Simulation summary

According to HSE06+SOC, holes in AgPSe (Pnma) has a highest power factor over relaxation time (with a coefficient of at least 100 microvolt per K, 300 K) of 4.2 ×10¹⁰ W/(m K² s).
According to r²SCAN and HSE06, AgPdF6 (Cc) has an elastic constant (C11) of 58.3 GPa, an elastic constant (C12) of 28.4 GPa, an elastic constant (C13) of 36.7 GPa, an elastic constant (C22) of 58.9 GPa, an elastic constant (C23) of 37.3 GPa and an elastic constant (C33) of 77.7 GPa.